Simulation summary

At the DD-r2SCANH level, Si2C3 [#119] (at 10 GPa) shows a calculated VBM–CBM gap of 2.31 eV.